r2SCAN+rVV10 run on Ta2SiTe4 in P21/c finished: bulk modulus B_0 = 42 GPa
r²SCAN run on SrPtGe2 in Cmcm finished: bulk modulus B_0 = 83 GPa
r²SCAN run on Ca2PdSi in P2_1/m, no. 11 finished: bulk modulus B_0 = 49 GPa
r2SCAN+rVV10 run on Tl2HgSnTe4 in I-42m, no. 121 finished: bulk modulus B_0 = 27 GPa
r²SCAN run on tetragonal perovskite strontium tantalum oxynitride finished: bulk modulus B_0 = 196 GPa
r2SCAN+U run on Ba3FeO5 in Pnma, no. 62 finished: bulk modulus B_0 = 66 GPa
r²SCAN run on Sr3Cu8Sn4 in P6_3mc, no. 186 finished: bulk modulus B_0 = 68 GPa
r2SCAN+rVV10 run on InGa2As3 in Cc finished: bulk modulus B_0 = 69 GPa
r2SCAN+rVV10 run on TaS3 (tantalum trisulfide) in P2_1/m, no. 11 finished: bulk modulus B_0 = 62 GPa
r2SCAN+rVV10 run on Cd(CH4N2S)2(SCN)2 (bis(thiourea) cadmium thiocyanate) in P-1, no. 2 finished: bulk modulus B_0 = 21 GPa
r²SCAN run on TiV2B6 in P6/mmm, no. 191 finished: bulk modulus B_0 = 283 GPa
r²SCAN run on Y3Ga2Sn2 in Immm, no. 71 finished: bulk modulus B_0 = 73 GPa
r2SCAN+rVV10 run on C14H14N4O4 in P-1 finished: bulk modulus B_0 = 20 GPa
r²SCAN run on Ti4Ru5In in P4/mmm, no. 123 finished: bulk modulus B_0 = 218 GPa
r2SCAN+rVV10 run on (O2)Sb(Cl2)F6 in P-1, no. 2 finished: bulk modulus B_0 = 14 GPa
r²SCAN run on YZrGe in I4/mmm, no. 139 finished: bulk modulus B_0 = 80 GPa
r²SCAN run on Mg2TiAl5 in I4/mmm finished: bulk modulus B_0 = 84 GPa
r²SCAN run on Mg3Au4Zn in P4/mmm finished: bulk modulus B_0 = 100 GPa
r²SCAN run on Sr3Ga2Ge4 in C2/m, no. 12 finished: bulk modulus B_0 = 50 GPa
r²SCAN run on Sr3Ni3Ga4 in R3m, no. 160 finished: bulk modulus B_0 = 65 GPa
r²SCAN run on Ag5BiF8 in I-4m2, no. 119 finished: bulk modulus B_0 = 80 GPa
r²SCAN run on Zr4Ir3Pt in Pm, no. 6 finished: bulk modulus B_0 = 174 GPa
r²SCAN run on HoOCl in P4/nmm finished: bulk modulus B_0 = 79 GPa
r²SCAN run on Zr2O in P-31m finished: bulk modulus B_0 = 170 GPa
r²SCAN run on SrHo2O4 in Pnma, no. 62 finished: bulk modulus B_0 = 127 GPa
r²SCAN run on LaZn2Al6 in P4/mmm, no. 123 finished: bulk modulus B_0 = 82 GPa
r²SCAN run on Ti6FeSb2 in P-62m, no. 189 finished: bulk modulus B_0 = 123 GPa
r²SCAN run on TiTaCr in Imma finished: bulk modulus B_0 = 132 GPa
r²SCAN run on TiWSi in Pnma, no. 62 finished: bulk modulus B_0 = 208 GPa
r²SCAN run on YMg9Ag3 in C2/m, no. 12 finished: bulk modulus B_0 = 53 GPa
r2SCAN+rVV10 run on Cs2SiSe2S in C2/m finished: bulk modulus B_0 = 17 GPa
r²SCAN run on SrMg4In8 in I4/mmm, no. 139 finished: bulk modulus B_0 = 42 GPa